First-principles data

transition-state theory on RPBE with r2SCAN+rVV10's prefactor run on single Co adatom on O-covered Ru(0001) (θ_O = 0.25 ML) (remark: not checked against measurements; functionals disagree on its spin; the added element's arrangement is assumed) finished: site-to-site jump frequency per path along the easiest direction at 25 °C = 2.3e+07 s⁻¹, site-to-site jump frequency per path along the easiest direction at 100 °C = 2.3e+08 s⁻¹, site-to-site jump frequency per path along the easiest direction at 250 °C = 3.1e+09 s⁻¹, site-to-site jump frequency per path along the easiest direction at 400 °C = 1.3e+10 s⁻¹